Calculated properties

According to DFT-r2SCAN, an As dangling bond (backed by two Ga and one In) near the interface of Al2O3 on In0.5Ga0.5As(110) (1.0 Å into the In0.5Ga0.5As from interface 1, the upper (110) face of In0.5Ga0.5As against Al2O3, total charge 0, reaction: among the atoms of As• + HCl, a step that breaks As-Ga, Al-O, Al-O, Al-O, Al-Cl and O-H and forms As-Cl, Ga-O, Al-O, Al-H, O-Al, Al-O and Al-H) (remark: one path at one site in one model; may include a change elsewhere in the stack; the reactants have a lower arrangement; not checked against measurements) has an energy of the initial state relative to the neutral dangling bond alone and HCl in the gas of 0.22 eV. At the HISS level, near-interface trivalent silicon (two Si back bonds, one O back bond), HfO2 on Si(001) (0.4 Å into the Si from interface 1, the upper (001) face of Si against HfO2, total charge 0, reaction: Si• + HCl → Si-Cl + H) (remark: one path at one site in one model; the released atom ends up bonded, not free; an end point may not be fully relaxed; the path dips below its start; not checked against measurements) shows an energy of the initial state relative to the neutral dangling bond alone and HCl in the gas of 1.16 eV. According to DFT-HSE06, a Ga DB backed by three As atoms near the GaAs(110)/HfO2 interface (1.0 Å into the GaAs from interface 2, the lower (110) face of GaAs against HfO2, total charge 0, reaction: Ga• + HCl → Ga-Cl + H) (remark: one path at one site in one model; the released atom ends up bonded, not free; an end point may not be fully relaxed; not checked against measurements) has an energy of the initial state relative to the neutral dangling bond alone and HCl in the gas of 1.24 eV, an energy of the transition state relative to the neutral dangling bond alone and HCl in the gas of 1.60 eV and an energy of the final state relative to the neutral dangling bond alone and HCl in the gas of 0.26 eV.